Computed values

Task: estimate the r2SCAN on r2SCAN+rVV10 geometries result for an N atom (in C11H24HfN3; bonded to 2 C and Hf; one of 2 alike) of reacted HfCp(NMe2)3 (turned into C11H24HfN3 (with H from the slab, on O)) on a-SiO2 with OH coverage of 4.1 nm⁻² (adsorbed at a surface density of 0.69 × 10¹⁴ per cm²) (remark: one small patch, and a learned potential made the glass; the surface is metastable, as it has a lower form; other products may be lower).
Answer: Q_Bader of N (ground state) -1.27 e, Bader charge on core-ionised N, counting the hole's positive charge -1.20 e and core-hole-induced increase in the adsorbate's Bader electron count (overestimates CT) 0.10

Task: estimate the r2SCAN result for the Si_N–V_N pair in beta-Si3N4 (charge state -2, at the N site coordinated by 3 Si at 1.73–1.74 Å).
Answer: Bader charge of one N atom 2.8 Å from the defect center -2.31 e, Bader charge of one N atom 2.9 Å from the defect center -2.34 e, Bader charge of one Si atom 3.0 Å from the defect center 2.06 e, 3-atom average of the N net atomic charge (Bader) at 3.3 Å from the defect center -2.31 e, Bader charge of one N atom 3.6 Å from the defect center -2.32 e and Bader charge of one N atom 3.7 Å from the defect center -2.31 e

Q: What does r2SCAN on r2SCAN+rVV10 geometries give for an N atom (in C2H6N; bonded to 2 C, and to Si of the surface; N-C 1.48 to 1.49 Å, N-surface Si 1.82 Å) of reacted Sn(NMe2)4 (split into C4H12Cl2N2Sn (with Cl2 from the slab, with no bond to the surface) and 2 × C2H6N (on Si)) on Cl/Si(100)-(2×1) (1 ML, one Cl per dimer atom) (adsorbed at a surface density of 0.85 × 10¹⁴ per cm²) (remark: other products may be lower)?
A: The Q_Bader of N (ground state) is -1.48 e, the Bader charge on core-ionised N, counting the hole's positive charge is -1.31 e and the core-hole-induced increase in the adsorbate's Bader electron count (overestimates CT) is 0.28.

Task: estimate the r2SCAN result for the As_N–H_i pair in GaN (charge +1, atom: N with 1 H at 1.03 Å and 3 Ga at 1.97 to 1.98 Å, 1.0 Å from the defect).
Answer: QTAIM atomic charge of N in the ground state -1.52 e and shift in the QTAIM atomic charge of N from its value in the defect-free crystal 0.09 e

Q: What does r2SCAN on r2SCAN+rVV10 geometries give for an N atom (in N2, which has no bond to the surface; bonded to N; accepting an H bond from O; one of 2 alike) of reacted N2O (split into N2 (with no bond to the surface) and OH (with H from the slab, on Si)) on (0001)-oriented 4H-SiC with all top-layer Si atoms capped 1:1 by H (adsorbed at a surface density of 1.02 × 10¹⁴ per cm²) (remark: other products may be lower; less sure, as electrons probably drifted into a level that the hole pulls down; a charge-transfer final state, so the main line may lie higher)?
A: The Bader charge on core-ionised N, counting the hole's positive charge is -0.60 e and the core-hole-induced increase in the adsorbate's Bader electron count (overestimates CT) is 0.50.

Q: What does r2SCAN on r2SCAN+rVV10 geometries give for an N atom (bonded to 2 C and Zr) of intact adsorbed Zr(NMe2)4 on bare, unpassivated (100) TiN (adsorbed at a surface density of 0.86 × 10¹⁴ per cm²) (remark: the hole is probably overscreened in this small cell; a charge-transfer final state, so the main line may lie higher)?
A: The Bader charge on core-ionised N, counting the hole's positive charge is -1.19 e and the core-hole-induced increase in the adsorbate's Bader electron count (overestimates CT) is 0.76.

Task: estimate the r2SCAN result for Mg_B in h-BN [P6_3/mmc] (at the measured lattice, charge -1, atom: N with 3 B at 1.47 Å and 1 Mg at 2.23 Å, 2.2 Å from the defect).
Answer: QTAIM atomic charge of N in the ground state -2.27 e and shift in the QTAIM atomic charge of N from its value in the defect-free crystal -0.05 e

Task: estimate the r2SCAN on r2SCAN+rVV10 geometries result for an N atom (bonded to 2 H and N; donating an H bond to O) of intact adsorbed N2H4 on a-Al2O3 with OH coverage of 7.2 nm⁻² (adsorbed at a surface density of 0.90 × 10¹⁴ per cm²) (remark: one small patch, and a learned potential made the glass; the surface is metastable, as it has a lower form).
Answer: Q_Bader of N (ground state) -0.80 e, Bader charge on core-ionised N, counting the hole's positive charge -0.93 e and core-hole-induced increase in the adsorbate's Bader electron count (overestimates CT) 0.13